Computed values

| Formula | Symmetry | Method | Remark | Result |
|---|---|---|---|---|
| triclinic Bi1 Mn1 O5 V1 | P$\bar{1}$, no. 2 | r2SCAN+U | without LO-TO splitting | highest zone-center phonon 867 cm⁻¹ |
| Sc3SnB | Pm-3m | r2SCAN | - | mean phonon frequency 246 cm-1; Debye temperature of the mean phonon frequency 471 K; widest phonon gap 127 cm-1; zero point energy 45.7 meV/atom; isochoric specific heat at 298 K 0.409 J/(g K) |